{"compound": "YNaO2", "space_group": "C2/c, No. 15", "system": "at 600 K", "method": "DFT-r2SCAN", "lattice thermal conductivity along the a axis within a single 100 nm grain [W/mK]": 2.2, "lattice thermal conductivity along the b axis within a single 100 nm grain [W/mK]": 2.3, "intragrain lattice thermal conductivity along c for a grain size of 100 nm [W/mK]": 2.5}
{"compound": "InFeCu2Se4", "space_group": "I-42m, No. 121", "system": "at 300 K", "method": "DFT-r2SCAN", "frequency at 50% cumulative lattice thermal conductivity [cm⁻¹]": 26, "frequency at 90% cumulative lattice thermal conductivity [cm⁻¹]": 69}